DFT results

LuBi3Cu4W8O32(013) slab [P-1]
functional: r²SCAN
surface energy: 0.45 J/m²

B20-type MnGe(100) slab
functional: r²SCAN
surface energy: 1.01 J/m²

Sr4Nb5O15(111) slab [C2/m]
functional: r²SCAN
surface energy: 1.16 J/m²

ScMnGe(20-21) slab [P-62m]
functional: r²SCAN
surface energy: 1.49 J/m²

ordered ZnSnAs1.5P0.5(201) slab [C2]
functional: r²SCAN
surface energy: 0.78 J/m²

Y3Cu4Si4(011) slab [Immm]
functional: r²SCAN
surface energy: 1.56 J/m²

NaAlP2S6(101) slab [Fdd2]
functional: r²SCAN
remark: perhaps lowered by a distortion
surface energy: 0.33 J/m²

K2Zn5As4(111) slab [Cmcm]
functional: r2SCAN+rVV10
surface energy: 0.61 J/m²

Ag16Ga7B8AsS32(101) slab [I-4]
functional: r²SCAN
surface energy: 0.40 J/m²

K2Zn3Se4(011) slab [Ibam]
functional: r2SCAN+rVV10
surface energy: 0.46 J/m²

Ti4WIr3 [I4/mmm], (116) surface
functional: r²SCAN
surface energy: 2.62 J/m²

olivine-type Mg2SiS4 [Pnma], (100) surface
functional: r²SCAN
surface energy: 0.47 J/m²

Co3Al2B2 [Cmmm], (111) surface
functional: r2SCAN+rVV10
surface energy: 2.05 J/m²

Si2BP(100) slab [I2_12_12_1]
functional: r²SCAN
surface energy: 1.58 J/m²

Cu6Ge(21-37) slab [R-3m]
functional: r²SCAN
surface energy: 1.35 J/m²

Ti3Re2Pt(001) slab [P4/mmm]
functional: r²SCAN
surface energy: 2.26 J/m²